compound	space group	case	method	remark	result
4H-silicon carbide	-	Si-H pair (Si_{C}–H_{i}), 4H polytype, charge +1, Cs symmetry	RPBE at r2SCAN's lattice	-	defect bond length d_H-Si (shortest) 1.497 Å
c-silicon	-	Al-H pair (Al_{Si}–H_{i}), charge 0, Cs symmetry	RPBE at r2SCAN's lattice	-	d(H–Si) at the defect (64-atom host supercell, 1 k-point) 1.545 Å; d(Al–H) at the defect (64-atom host supercell, 1 k-point) 1.707 Å
zinc-blende Si0.5Ge0.5	F-43m	H interstitial (H_{i}), an ordered alloy, charge +1, C3v symmetry	DFT (r2SCAN)	-	d(H–Si) at the defect (64-atom host supercell, 1 k-point) 1.557 Å; total magnetic moment (spin contribution) 0 μ_B
HfSiO4	I41/amd	vacancy of O next to interstitial H, charge +1, Cs symmetry	DFT (r2SCAN)	the H fills the vacancy	d(H–Si) at the defect 1.524 Å; total magnetic moment (spin contribution) 0 μ_B
Si2N2O	Cmc21	O on N's site next to interstitial H, charge 0, C1 symmetry	RPBE at r2SCAN's lattice	-	d(H–Si) at the defect 1.461 Å; average O–Si bond length over 2 bonds to the defect O 1.647 Å
beta-silicon nitride	P63/m	Si-H pair (Si_{N}–H_{i}), charge 0, C1 but nearly Cs symmetry	RPBE at r2SCAN's lattice	-	d(H–Si) at the defect 1.482 Å